First-principles data

[r2SCAN meta-GGA] amorphous InGaZnO4, O atom (bonded to 1 In, 1 Ga and 1 Zn; 2.67 Å from the defect) at an O vacancy holding one H (charge +1; as H on metal; the missing O was bonded to 3 In and 1 Zn; nearest metals In at 2.1 Å, In at 2.3 Å, In at 2.4 Å, Zn at 2.4 Å and Zn at 3.0 Å) (remark: such values missed their lab check; a learned potential made the glass): C_Q (e²qQ/h) of ¹⁷O = 3.21 MHz, asymmetry parameter of the nuclear quadrupole interaction = 0.70
[transition-state theory on r²SCAN+rVV10] SiO2(101) surface in the α-cristobalite phase with a silanol number of 4.9 OH/nm² (single silanols), etch step (*O)2SiF2 + NH3(g) → (*O)SiF2(NH2) + *OH (NH3 breaking the Si-O back bond; once the site has reacted with 1 HF), 1.63 nm² supercell (remark: this method missed its lab check on barriers): decadic logarithm of the barrier-crossing frequency per vacant site in s⁻¹ from the gas at 1 Torr and 250 °C = -4.9, decadic logarithm of the barrier-crossing frequency per vacant site in s⁻¹ from the gas at 1 Torr and 600 °C = -2.1, log₁₀ of the surface reaction rate constant k (s⁻¹) from the adsorbed state at 25 °C = -10.3, log₁₀ of the surface reaction rate constant k (s⁻¹) from the adsorbed state at 250 °C = -0.8, log₁₀ of the surface reaction rate constant k (s⁻¹) from the adsorbed state at 600 °C = 4.3